full-Heusler Co2FeAl(111)/rhombohedral Al2O3(0001) Schottky contact by r2SCAN+rVV10 with HSE06 band edges (remark: this method failed a lab check: a barrier's change between two metals on one substrate) → electron Schottky barrier 4.46 eV, hole Schottky barrier 3.74 eV
hexagonal PtSn(10-10)/orthorhombic CaZrO3(100) Schottky contact by r2SCAN+rVV10 with HSE06 band edges (remark: this method failed a lab check: a barrier's change between two metals on one substrate) → electron Schottky barrier 1.63 eV, hole Schottky barrier 4.00 eV